Simulation summary

* CoNiSi4 in P4/mmm, No. 123, -2.25% uniaxial strain along [100]: PBE density of states within about 0.2 eV of the Fermi level 0.199 states/eV per atom, energy relative to the unstrained cell 3.897 meV/atom, uniaxial stress, positive in tension -4.058 GPa
* MgCdF4 in Cmmm, No. 65, +1.5% biaxial strain in the (010) plane: LDA volume 13.0 Å³ per atom